DFT results

amorphous InGaZnO4 with a low mass density of 5.53 g cm⁻³, O atom (bonded to 1 In and 2 Zn; 2.43 Å from the defect) at interstitial H (charge -1; as a hydroxyl; nearest metals Zn at 2.5 Å, Zn at 2.5 Å, Zn at 2.7 Å, Zn at 3.2 Å and Zn at 3.6 Å) / r2SCAN (remark: not checked against measurements; a learned potential made the glass; it may ionize in a larger cell; metals trap two of the electrons, and in HSE06 such forms are almost never as stable as charge +1; includes a lasting rearrangement of the glass; without the cell's charged background, about 0.2 eV higher per unit of positive charge; with the core hole its sign may differ) / initial-state O 1s binding-energy shift (relative to its element's mean in the defect-free film): -0.42 eV / initial-state O 1s binding-energy shift (relative to the same atom without the defect): -0.28 eV